Calculated properties

Q: What does r2SCAN give for Ca2ZnIrO6 (C2/m)?
A: The cohesive energy with spin-orbit coupling is 4.91 eV/atom.

Q: What does r2SCAN give for ordered Hf₀.₅Ti₀.₅Rh (#123)?
A: The cohesive energy with spin-orbit coupling is 6.11 eV/atom.

Q: What does r2SCAN+rVV10 give for PtS₂ (#186)?
A: The cohesive energy with spin-orbit coupling is 4.34 eV/atom.
In experiments on PtS2 (P-3m1), the cohesive energy is 4.25 eV per atom (heats of formation).

Task: estimate the r2SCAN result for YHf₂F₁₁ (#72).
Answer: cohesive energy with spin-orbit coupling 6.03 eV/atom

Q: What does r2SCAN+rVV10 give for C₁₃H₁₇Cl₂N₅O₂Pt (#2)?
A: The cohesive energy with spin-orbit coupling is 4.65 eV/atom.

Q: What does r2SCAN give for TaRhB (#63)?
A: The cohesive energy with spin-orbit coupling is 6.99 eV/atom.

Q: What does r2SCAN give for CaHfO₃ (#140)?
A: The cohesive energy with spin-orbit coupling is 6.91 eV/atom.

Q: What does r2SCAN+rVV10 give for (NO₂)IrF₆ (#65)?
A: The cohesive energy with spin-orbit coupling is 3.56 eV/atom.

Task: estimate the r2SCAN result for Y₆OsO₁₂ (#148).
Answer: cohesive energy with spin-orbit coupling 6.83 eV/atom

Q: What does r2SCAN give for OsP3O9 (P-1)?
A: The cohesive energy with spin-orbit coupling is 5.26 eV/atom.

Q: What does r2SCAN+rVV10 give for C₁₄H₄₀N₁₂O₁₂Pt₂ (#2)?
A: The cohesive energy with spin-orbit coupling is 4.10 eV/atom.

Q: What does r2SCAN give for CoSb2-type IrN₂?
A: The cohesive energy with spin-orbit coupling is 5.01 eV/atom.

Q: What does r2SCAN give for OsBe₃ (#139)?
A: The cohesive energy with spin-orbit coupling is 5.11 eV/atom.